First-principles data

At the GGA-PBEsol level, Cu2Ge3O8 (C2/m) (remark: not the ground state) shows a max. atomic spin moment m_s of 0.626 Bohr magnetons.

According to r2SCAN meta-GGA, In substituting for Ge (8-fold site) in Sr5Ge3 (I4/mcm) (1 in 12) has an energy of substitution of 0.5 eV.